Compound, Symmetry, Functional, ΔE_mix vs. Cmc21 Ag2SiTe3 and Cmc21 Ag2GeTe3 [meV/atom]
Ag4SiGeTe6, "Cm, No. 8", PBEsol, -0.174